- Ti₄V₃N₇ (C2/m), +1% [100] uniaxial strain: r2SCAN lattice constant a 9.850 Å, lattice constant b 2.943 Å, lattice constant c 8.943 Å, density 5.692 g/cm³, mean distance to the nearest neighbour 2.057 Å, shortest distance from N to its first shell of neighbours 2.014 Å
- CaC2-type barium peroxide: GLLB-SC hole mass (harmonic mean over directions) 3.771 m_e